Calculated properties

With LAK on r²SCAN geometries, we obtain for an In atom (neighbours O at 2.10, 2.11, 2.14 and 2.20 Å; H at 1.83 Å; nearest metal In at 3.18 Å; 1.83 Å from the defect) at an O vacancy holding one H (charge +1; as H on metal; the missing O was bonded to 3 In and 1 Zn; nearest metals In at 2.1 Å, In at 2.2 Å, Zn at 2.2 Å, In at 2.4 Å and Ga at 2.9 Å) in In-Ga-Zn oxide (amorphous, 3:1:1 metal atomic ratio) (remark: such values missed their lab check, which had only other elements; a learned potential made the glass; the sign means little, as η is near 1) a ¹¹⁵In quadrupolar coupling constant C_Q of 190 MHz and an asymmetry η_Q of the quadrupole coupling tensor of 0.98.
With LAK on r²SCAN geometries, we obtain for an H atom (neighbours Ga at 1.51 Å (which has 3 O); nearest O at 2.25 and 2.46 Å) at interstitial H (charge -1; as H on metal; nearest metals Ga at 1.5 Å, Ga at 2.4 Å, Ga at 3.1 Å, Ga at 3.2 Å and Ga at 3.3 Å) in a-Ga2O3 (remark: such values missed their lab check, which had only other elements; a learned potential made the glass; usually not the lowest form at this charge) a nuclear quadrupole coupling constant C_Q of ²H of 0.103 MHz and an asymmetry η_Q of the quadrupole coupling tensor of 0.02.
Calculations on CoCl2* → CoCl* + Cl* on CoSi2(111), Si-terminated, 5.4 CH3 nm⁻² precoverage (surface cell area 1.12 nm²) with rev-vdW-DF2 (remark: this method missed its lab check on clean surfaces' barriers; the surface itself rearranges; the layer rearranges into a lower form than its reference; the saddle has no imaginary mode on a rigid slab) yield a transition-state energy relative to the adsorbed reactant of 0.56 eV and a reverse E_a relative to isolated adsorbed products of 0.95 eV.
Calculations on the reaction O-Si(NCO)3* + H2O → O-Si(NCO)2(OH)* + HNCO (co-reactant's ligand exchange; following O-H* + Si(NCO)4 → O-Si(NCO)3* + HNCO; the grafted Si is bonded to one O of the surface) on amorphous SiO2 with 4.1 × 10¹⁴ OH groups/cm² (1.45 nm² supercell) with rev-vdW-DF2//r²SCAN+rVV10 (remark: r2SCAN+rVV10 missed its lab check on barriers; a higher saddle may lie on the way; one patch of a glass that a learned potential made) yield an E_act (adsorbed reactants → TS) of 0.76 eV, a transition-state energy relative to the separated reactants of 0.25 eV and a transition-state energy relative to the adsorbed products of 1.18 eV.